Calculated properties

r2SCAN gives KNaS$_{2}$O$_{5}$ in P2$_{1}$/m (remark: doubtful: the cell and its end members may not have kept one structure) a mixing energy relative to K$_{2}$S$_{2}$O$_{5}$ and Na$_{2}$S$_{2}$O$_{5}$ in the P21/m structure of 27.82 meV/atom.